Calculated properties

## tetragonal Rh2Ti2La (space group I4/mmm), (100)-oriented surface, 8.5 Å thick film
HSE06 results
density of states within about 0.2 eV of the Fermi level: 0.931 states/eV per atom

## BaYIn2 (space group P4/mmm), (110) surface, 13.8 Å film
HSE06 results
density of states within about 0.2 eV of the Fermi level: 0.651 states/eV per atom

## tetragonal AlZnZr2 (space group I4/mmm), (100)-oriented surface, 4.3 Å thick film
HSE06 results
density of states within about 0.2 eV of the Fermi level: 1.358 states/eV per atom

## Cr2W3V3, (010) thin film, ~8 Å slab cut parallel to {110} of the tetragonal parent structure, with Nb occupying the outermost V sites
EV93 results
density of states within about 0.2 eV of the Fermi level: 0.828 states/eV per atom

## orthorhombic Sn2CuBa (space group Cmcm)
LDA results
density of states within about 0.2 eV of the Fermi level: 0.450 states/eV per atom

## monoclinic Co5Ir2 (space group C2/m), (001)-oriented surface, 5.6 Å thick film
r²SCAN results
remark: doubtful: two programs disagree under PBEsol
density of states within about 0.2 eV of the Fermi level: 0.832 states/eV per atom
spin polarisation near the Fermi level: -61.79 %
largest spin moment on one atom: 2.198 μB

## Hf4CuZn (space group P4/mmm), (110) surface, 8.9 Å film
r²SCAN results
density of states within about 0.2 eV of the Fermi level: 0.963 states/eV per atom

## monoclinic Hf2Y2N3 (space group C2/m), (001)-oriented surface, 16.4 Å thick film
EV93 results
density of states within about 0.2 eV of the Fermi level: 0.432 states/eV per atom

## tetragonal Ga2Ti2Hf (space group P4/mbm), (100)-oriented surface, 7.2 Å thick film
r2SCAN+SOC results
density of states within about 0.2 eV of the Fermi level: 1.125 states/eV per atom

## hexagonal CuPdBa2P2 (space group P-6m2)
LDA results
density of states within about 0.2 eV of the Fermi level: 0.308 states/eV per atom

## tetragonal Mn4MoV5 (space group P4/mmm), (110)-oriented surface, 8.1 Å thick film
PBEsol results
density of states within about 0.2 eV of the Fermi level: 0.967 states/eV per atom

## orthorhombic Ag7Pt3 (space group Pmm2), (110)-oriented surface, 6.9 Å thick film
HSE06 results
density of states within about 0.2 eV of the Fermi level: 0.382 states/eV per atom